formula & space group & system & functional & remark & formation energy [eV] \\
\hline
monoclinic Mg$_5$Cd & C2/m, monoclinic & neutral Cd vacancy, 36-atom cell, Mg-rich & PBE & - & 0.8 \\
orthorhombic Cd$_5$SSe$_4$ & Imm2, orthorhombic & neutral S antisite on the Se site (site 2 of 2), 30-atom cell, from the pure elements & r²SCAN & - & -0.1 \\
GeSi2N4 & Imma & neutral Si vacancy (4-fold site), 56-atom cell, from the pure elements & MACE-MPA-0 (machine-learned potential) & - & 6.4 \\
trigonal Ge$_3$N$_4$ (trigermanium tetranitride) & P31c, trigonal & neutral N vacancy (site 3 of 4), 28-atom cell, N-rich & PBEsol & - & 2.7 \\
Ta2Nb3N5 & P-6m2 & neutral Nb vacancy (site 2 of 2), 40-atom cell, from the pure elements & PET-OMAD-S (machine-learned potential) & - & 2.9 \\
InGa5N6 & P3m1 & neutral N vacancy (site 2 of 6), 36-atom cell, from the pure elements & PBE & - & 3.3 \\
rhombohedral SnBiSbTe$_4$ & R3m, rhombohedral & neutral Sn vacancy, 28-atom cell, from the pure elements & PET-OMat-S (machine-learned potential) & doubtful: it includes the strain energy of another functional's geometry & 0.7 \\
orthorhombic SnGeO$_4$ & Cmmm, orthorhombic & neutral Sn vacancy, 24-atom cell, from the pure elements & SevenNet-l3i5 (machine-learned potential) & - & 10.5 \\
Sc2InAlO6 & R3 & neutral O interstitial, 40-atom cell, from the pure elements & MACE-MPA-0 (machine-learned potential) & - & 1.6 \\
trigonal In$_3$GaSe$_2$S$_2$ & P3m1, trigonal & neutral S vacancy (next to 3 In), 32-atom cell, from the pure elements & LDA & doubtful: it includes the strain energy of another functional's geometry & 2.7 \\
monoclinic MgMnS$_2$ & Pm, monoclinic & neutral S vacancy (next to 3 Mg and 2 Mn), 32-atom cell, from the pure elements & PBE & - & 3.5 \\
Be2Li & Fd-3m & neutral Li-on-Be antisite, 48-atom cell, Be-rich & PW91 & - & 0.5 \\
tetragonal Ti$_2$Pt$_2$GeSi & P-4m2, tetragonal & neutral Ti vacancy (site 1 of 2), under -0.75% of biaxial strain in the (001) plane, 48-atom cell, from the pure elements & PBEsol & - & 4.6 \\
trigonal Al$_4$TeSe$_2$S & P3m1, trigonal & neutral Se vacancy (site 1 of 2), 32-atom cell, from the pure elements & PET-MAD-S 1.6+D3(BJ) (machine-learned potential) & - & 3.9 \\
monoclinic TiNbAl$_6$ & C2/m, monoclinic & neutral Ti antisite on the Al site (next to 8 Al, 3 Nb and 1 Ti), 24-atom cell, from the pure elements & PBEsol & - & 0.9 \\
trigonal LaY$_2$LuO$_6$ & P3m1, trigonal & neutral La antisite on the Y site (4-fold site), 30-atom cell, from the pure elements & r²SCAN & - & 0.6 \\
orthorhombic AlNbO$_4$ (aluminum orthoniobate) & Pbcn, orthorhombic & neutral O self-interstitial, 48-atom cell, from the pure elements & r²SCAN & - & 2.7 \\
Sn3Ge5 & P3m1 & neutral Sn-on-Ge antisite (site 3 of 5), 32-atom cell, Sn-rich & PET-OMat-S+D3(BJ) (machine-learned potential) & - & 0.3 \\
MgTa2O6 & Pmn21 & neutral Mg interstitial, 36-atom cell, from the pure elements & r²SCAN & doubtful: it includes the strain energy of another functional's geometry & -0.4 \\
Mg2CdHgTe4 & P1 & neutral Hg vacancy, 32-atom cell, from the pure elements & PET-OMat-S (machine-learned potential) & - & 1.9 \\
cubic BaPbNb$_2$O$_6$ & Fm-3m, cubic & neutral H interstitial, 30-atom cell, from the pure elements & SevenNet-0 (machine-learned potential) & - & 1.0 \\
monoclinic Ge$_3$STe$_2$ & Cm, monoclinic & neutral S antisite on the Ge site (site 3 of 3), 24-atom cell, from the pure elements & SCAN & doubtful: it includes the strain energy of another functional's geometry & 1.1 \\
trigonal Si$_6$Sn$_3$GeC$_2$ & P3, trigonal & neutral Si vacancy (site 2 of 2), 36-atom cell, from the pure elements & PBE & doubtful: it includes the strain energy of another functional's geometry & 2.7 \\
trigonal Ge$_4$SiC & P3m1, trigonal & neutral C vacancy, 24-atom cell, from the pure elements & MACE-MPA-0 (machine-learned potential) & - & -0.9 \\